Simulation summary

## the reaction AlClI* → AlI* + Cl* on Al-terminated NiAl(100)
RPBE//rev-vdW-DF2 results
remark: this method puts whole depositions too far uphill
surface reaction energy ΔE, each adsorbate in its own cell: -0.61 eV